Simulation summary

Task: estimate the r2SCAN+rVV10 result for Ba2CaI6 (P21/c).
Answer: compression modulus 19 GPa

Task: estimate the diffusion Monte Carlo on cohesion (with LDA's fixed nodes) result for Ba2P7Cl (P21/m).
Answer: DMC cohesive energy 3.85 eV/atom

Task: estimate the r2SCAN result for UPt3 (P63/mmc).
Answer: magnetic moment 0.47 Bohr magnetons per atom

Task: estimate the r2SCAN+DMFT at 600 K result for Mo2N (I41/amd).
Answer: smaller of the magnetic-ion shares of the valence and conduction band edge states in DMFT, taken as 0 when no gap exists or a wide band sets it 0.00 %

Task: estimate the HSE06 result for Sr4HfO6 (R-3c).
Answer: calculated energy band gap 5.37 eV

Q: What does r2SCAN give for Ni2PdP (I-4)?
A: The G-modulus is 47 GPa and the Young's modulus (Y) is 132 GPa.

Q: What does r2SCAN give for LaIr2Ga3 (Cmcm)?
A: The density ρ is 11.09 g/cc, the energy above the convex hull of competing phases is 30 meV/atom, the cohesive energy (E_coh) is 5.20 eV/atom and the DOS at EF is 0.43 per eV per atom.

Q: What does r2SCAN give for TiGe (Pnma)?
A: The heat of formation is -0.63 eV/atom.

Q: What does r2SCAN give for the Ba4OF6(101) surface (P42/nmc)?
A: The surface formation energy is 0.45 J m⁻².

Q: What does r2SCAN+rVV10 give for the AsS2(010) surface (P21)?
A: The surface formation energy is 0.21 J m⁻².

Task: estimate the r2SCAN result for the YReFe11(010) surface (Imm2).
Answer: surface formation energy 2.35 J m⁻²

Task: estimate the r2SCAN+U result for A-site-ordered perovskite GdCu3Fe4O12.
Answer: E(lowest collinear) − E(spin spiral) 0.0 meV per magnetic atom, proportion of the spin-twist energy penalty cancelled by competing interactions 10 %, departure from collinearity between the closest mutually rotated neighbouring moments in the spiral 0.00 deg and spin rotation per unit length along the spiral propagation direction 0 ° per nm